Q: What does ωB97M-V/SMD//B3LYP-D4 give for intermediate, Si-N cleavage in Si(NH2)3-NH2 by HF (aq), SiN_x cluster model (no further explicit waters, etchant at 1 mol/L, associative path; at this point: adduct)?
A: The Si-N WBO (bond to leaving group) is 0.38, the net atomic charge of the silicon centre from intrinsic atomic orbitals is 1.77 e, the IAO atomic charge on the departing N atom is -0.77 e and the new-bond Si–F Wiberg index is 0.48.

Q: What does ωB97M-V/SMD//B3LYP-D4 give for the first intermediate in the aqueous cleavage of the Si-N bond of Si(NH2)(OH)2-NHSiH3 (a cluster model of silicon nitride) by OH⁻ with N(CH3)4⁺ (3 further explicit waters, etchant at 1 mol/L, its parts already together, associative path; at this point: adduct)?
A: The Si-N WBO (bond to leaving group) is 0.71, the net atomic charge of the silicon centre from intrinsic atomic orbitals is 1.77 e and the IAO atomic charge on the departing N atom is -1.18 e.

Task: estimate the ωB97M-V/SMD//B3LYP-D4 result for the third transition state in the aqueous cleavage of the Si-N bond of SiF3-N(CH3)SiH3 (a cluster model of SiCN) by water (helped by H3PO4) (3 further explicit waters, etchant at 1 mol/L, associative path; at this point: Si-O forms).
Answer: Si-N WBO (bond to leaving group) 0.48, net atomic charge of the silicon centre from intrinsic atomic orbitals 1.98 e, IAO atomic charge on the departing N atom -0.79 e and Wiberg bond order (WBO) of the forming silicon–oxygen bond 0.08

Task: estimate the ωB97M-V/SMD//B3LYP-D4 result for the second intermediate in the aqueous cleavage of the Si-N bond of SiCl(OH)2-NHSiH3 (a cluster model of nitride with leftover Cl) by F⁻ (3 further explicit waters, etchant at 1 mol/L, associative path; at this point: adduct).
Answer: Si-N WBO (bond to leaving group) 0.48, net atomic charge of the silicon centre from intrinsic atomic orbitals 1.80 e, IAO atomic charge on the departing N atom -0.97 e and new-bond Si–F Wiberg index 0.58

Q: What does ωB97M-V/SMD//B3LYP-D4 give for the second activated complex formed as HF breaks the Si–N bond of SiF3–N(SiH3)2 (a cluster mimicking silicon nitride) in aqueous medium (2 further explicit waters, etchant at 1 mol/L, associative path; at this point: 2 H transfers)?
A: The Si-N WBO (bond to leaving group) is 0.61, the net atomic charge of the silicon centre from intrinsic atomic orbitals is 2.02 e and the IAO atomic charge on the departing N atom is -1.23 e.

Task: estimate the ωB97M-V/SMD//B3LYP-D4 result for the second intermediate in the aqueous cleavage of the Si-N bond of Si(OH)F2-NHSiH3 (a cluster model of silicon nitride) by H2PO4⁻ (3 further explicit waters, etchant at 1 mol/L, associative path; at this point: adduct).
Answer: Si-N WBO (bond to leaving group) 0.43, net atomic charge of the silicon centre from intrinsic atomic orbitals 1.95 e and IAO atomic charge on the departing N atom -0.95 e

Task: estimate the ωB97M-V/SMD//B3LYP-D4 result for the second transition state in the aqueous cleavage of the Si-N bond of Si(OSiH3)2(NH2)-NHSiH3 (a cluster model of silicon oxynitride) by HO2⁻ (keeping its O-O bond) (3 further explicit waters, etchant at 1 mol/L, associative path; at this point: H transfer).
Answer: Si-N WBO (bond to leaving group) 0.50, net atomic charge of the silicon centre from intrinsic atomic orbitals 1.76 e and IAO atomic charge on the departing N atom -1.07 e

Q: What does ωB97M-V/SMD//B3LYP-D4 give for the first TS of Si-N bond scission by the H2F3⁻ ion in aqueous solution (Si(NH2)F2-N(SiH3)2 cluster model of silicon nitride) (3 further explicit waters, etchant at 1 mol/L, associative path; at this point: Si-F forms and H transfer)?
A: The Si-N WBO (bond to leaving group) is 0.78, the net atomic charge of the silicon centre from intrinsic atomic orbitals is 1.93 e, the IAO atomic charge on the departing N atom is -1.34 e and the Wiberg bond order (WBO) of the forming silicon–fluorine bond is 0.09.

Q: What does ωB97M-V/SMD//B3LYP-D4 give for the 1st intermediate of Si-N cleavage by aq. OH⁻ (SiF3-N(CH3)SiH3, cluster model for SiCN) (3 further explicit waters, etchant at 1 mol/L, associative path; at this point: adduct)?
A: The Si-N WBO (bond to leaving group) is 0.74, the net atomic charge of the silicon centre from intrinsic atomic orbitals is 1.94 e, the IAO atomic charge on the departing N atom is -1.03 e and the new-bond Si–O Wiberg index is 0.67.

Q: What does ωB97M-V/SMD//B3LYP-D4 give for the second intermediate in the aqueous cleavage of the Si-N bond of SiH(OH)2-NHSiH3 (a cluster model of silicon nitride) by HO2⁻ (keeping its O-O bond) (3 further explicit waters, etchant at 1 mol/L, associative path; at this point: adduct)?
A: The Si-N WBO (bond to leaving group) is 0.31, the net atomic charge of the silicon centre from intrinsic atomic orbitals is 1.60 e and the IAO atomic charge on the departing N atom is -0.95 e.

Task: estimate the ωB97M-V/SMD//B3LYP-D4 result for the second intermediate in the aqueous cleavage of the Si-N bond of Si(NH2)F2-N(SiH3)2 (a cluster model of silicon nitride) by HF2⁻ with NH4⁺ (3 further explicit waters, etchant at 1 mol/L, its parts already together, associative path; at this point: adduct).
Answer: Si-N WBO (bond to leaving group) 0.79, net atomic charge of the silicon centre from intrinsic atomic orbitals 1.94 e and IAO atomic charge on the departing N atom -1.32 e

Q: What does ωB97M-V/SMD//B3LYP-D4 give for the wet-etch intermediate for aqueous cleavage of the Si-N bond in Si(NH2)3-NH2, a cluster representing silicon nitride, by HF2⁻ (6 further explicit waters, etchant at 1 mol/L, associative path; at this point: adduct)?
A: The Si-N WBO (bond to leaving group) is 0.41, the net atomic charge of the silicon centre from intrinsic atomic orbitals is 1.77 e, the IAO atomic charge on the departing N atom is -0.78 e and the new-bond Si–F Wiberg index is 0.48.